Calculated properties

compound; case; method; remark; reaction energy with each species adsorbed separately [eV]
reaction Al(iPr-amd)(C2H5)2* → Al(iPr-amd)(C2H5)* + C2H5* on Al-terminated NiAl(100); iPr-amd: N,N'-diisopropylacetamidinate; optB88-vdW//rev-vdW-DF2; "this method puts whole depositions too far uphill; a bond is so stretched that an adsorbate may be little more than its pieces"; -1.05
formation of cyclo[CCCH2CH2CCHCH2CH]* and H* from cyclo[CCH2CH2CCHCH2CHCH]* on the Ir(100) facet; -; r2SCAN+rVV10//rev-vdW-DF2; not checked against measurements; -0.45
Al(CH3)3Cl* + Rh(CO)2* → Al(CH3)2Cl* + Rh(CH3)(CO)2* on Rh(100); -; r2SCAN+rVV10//rev-vdW-DF2; this method puts whole depositions too far uphill; -1.48